Simulation summary

Q: What does DFT (r2SCAN) give for the (10-10) surface plane of CdCo₂F₆ in P-31m (t_film = 13.4 Å) (remark: doubtful: the cell isn't fully relaxed)?
A: The conduction band minimum below the vacuum level is 3.94 eV.

Q: What does DFT (r2SCAN) give for the (100) surface plane of CsRh₂As₂ in I4/mmm (t_film = 8.0 Å)?
A: The near-Fermi-level density of states (DOS, window half-width ≈ 0.2 eV) is 0.701 states/eV per atom.

Q: What does hybrid DFT (HSE06) give for Sr₂ScO₃Cl in P4/nmm?
A: The calculated minimum direct energy gap is 5.735 eV.

Q: What does PET-MAD-S 1.6 (machine-learned potential) give for Fr₂Na₃Br₅ in C2/m?
A: The B0 is 15 GPa.

Task: estimate the hybrid DFT (HSE06) result for a film, in (10-11) orientation, of Mn₃Sn₂ (with a thickness of about 9 Å) (remark: not the ground state).
Answer: calculated band gap 0.00 eV

Q: What does hybrid DFT (HSE06) give for a (101) film of Au2In (about 9 Å thick, with Cu for the outermost In) (remark: doubtful: this k-mesh is coarse for a metal)?
A: The WF is 4.95 eV.

Task: estimate the DFT (PBEsol) result for Sr2InSn in Fm-3m.
Answer: heat of formation -0.55 eV atom⁻¹

Q: What does DFT (r2SCAN) give for the (10-10) surface of Ti2RuAl3 in P63/mmc (13.2 Å film)?
A: The average distance from each atom to its closest neighbor is 2.632 Å, the separation of the film's two opposite outermost atomic planes is 12.07 Å and the minimum interatomic distance is 2.482 Å.

Q: What does DFT (r2SCAN) give for the (110) surface plane of PtNiAl₂ in Fm-3m (t_film = 8.4 Å)?
A: The surface energy γ is 1.40 J m-2.

Task: estimate the DFT (PBEsol) result for nickel-site manganese in CoFeNiO₄ in Imma (1 of 4 replaced) (remark: doubtful).
Answer: lattice constant a 5.708 Å, lattice constant b 5.722 Å, cell length c 8.133 Å, average of the 6 shortest interatomic distances from the doping site 1.920 Å and relative variation of the volume per atom 0.834 %

Q: What does vdW-DF-cx give for germanium-site indium in LaAuGe in P-6m2 (1 of 12 replaced) (remark: doubtful: it includes the strain energy of another functional's geometry)?
A: The substitutional energy is 0.58 eV.

Q: What does PBEsol+DMFT give for epsilon-Fe₅Al₈?
A: The maximum long-time d-shell magnetic moment in the paramagnetic phase is 1.301 μB and the maximum instantaneous local moment of a d shell is 2.049 μB.

Q: What does SevenNet-l3i5 (machine-learned potential) give for ordered GaAs₀.₆Sb₀.₄ in I-4m2?
A: The heat of formation is -0.24 eV atom⁻¹.

Q: What does MACE-MPA-0 (machine-learned potential) give for a neutral bismuth vacancy defect in Mg₄Bi₃ in I-43d (Bi-rich limit, 28-atom supercell)?
A: The formation energy is 0.88 eV.

Q: What does DFT (r2SCAN) give for the (11-20) surface of BaSbAsO6 in P312 (10.3 Å film)?
A: The ionization potential (IP) is 7.24 eV.

Q: What does hybrid DFT (HSE06) give for Mo₂CoNi₂Si₄ in P-3m1 (remark: doubtful: it includes the strain energy of another functional's geometry)?
A: The heat of formation is -0.05 eV atom⁻¹.

Q: What does hybrid DFT (HSE06) give for copper-site gallium in Cu₂ZnSiS₄ in Pmn2₁ (12.5% Ga substitution)?
A: The lattice constant a is 7.339 Å, the lattice constant b is 6.616 Å, the cell length c is 6.197 Å, the average of the 4 shortest interatomic distances from the doping site is 2.607 Å and the relative variation of the volume per atom is 2.598 %.

Q: What does DFT (r2SCAN) give for a neutral indium vacancy defect (site 1 of 2) in CaIn₆Sn in P4/mmm (32-atom supercell)?
A: The average displacement of first-nearest-neighbor atoms away from the defect site is -0.047 Å and the maximum atomic displacement in the host lattice is 0.369 Å.

Task: estimate the DFT (r2SCAN) result for the (001) surface plane of CdSe in P4₂/mnm (t_film = 6.5 Å).
Answer: ionization potential (IP) 5.77 eV
Experimentally, CdSe (phase not stated) has an ionisation energy of 6.62 eV (photothreshold).

Task: estimate the HISS result for a neutral sulfur vacancy defect (site 3 of 3) in Hg₃Zn₅S₃Se₅ in P3m1 (48-atom supercell).
Answer: calculated largest eigenvalue gap in the neighborhood of the Fermi level 1.301 eV and calculated electronic gap between occupied and empty levels 1.301 eV

Task: estimate the DFT (PBEsol) result for the (100) surface plane of Pd₄Au₄Ag in I4/mmm (t_film = 12.7 Å).
Answer: surface energy γ 1.64 J m-2

Q: What does DFT (r2SCAN) give for a neutral P-on-Au antisite in SrAuP in I-4m2 (30-atom cell, from the pure elements)?
A: The formation energy is 0.66 eV.

Q: What does DFT (LDA) give for Sn₃GeRuP₄ in P1?
A: The calculated band gap is 0.60 eV.

Task: estimate the HSE12s result for the (001) surface of Ir2NiO6 in P42/mnm (18.5 Å film).
Answer: largest atomic spin magnetic moment 1.755 μB